First-principles data

Q: What does r2SCAN+rVV10 give for the reaction Si-C + HBr → Si-Br + H-C of one molecule with one Si-C bond in amorphous SiOCN containing 11 atomic percent hydrogen (modeled as Si40O40N18C10H14) (at one 1.98 Å bond picked for a low transition state and for a low product, with the attacked Si bonded to 2 O, 1 N and 1 C, and the leaving C to 2 H and 2 Si at angles of 97°, 109° and 140° to the bond, with the molecule beside it, before it reacts) (remark: the glass is a bond-switching model)?
A: The separation between the Si under attack and the departing C is 1.98 Å, the Si–Br distance (attacked atom to the molecule's Br) is 4.12 Å, the distance between the attacking molecule's bromine and the transferring hydrogen is 1.44 Å and the C···H distance (leaving atom to transferred atom) is 4.47 Å.

Q: What does r2SCAN+rVV10 give for the reaction Si-CH3 + H2S → Si-SH + CH4 of one molecule with one Si-CH3 bond in Si40C44H60 model of a-SiC:H at 42 at% H (at one 1.85 Å bond picked for a low transition state, with the attacked Si bonded to 4 C, and the leaving C to 3 H and 1 Si at angles of 105°, 111° and 116° to the bond, with the molecule beside it, before it reacts) (remark: the glass is a bond-switching model)?
A: The separation between the Si under attack and the departing C is 1.85 Å, the Si–S distance (attacked atom to the molecule's S) is 3.68 Å, the distance between the attacking molecule's sulfur and the transferring hydrogen is 1.35 Å and the C···H distance (leaving atom to transferred atom) is 3.05 Å.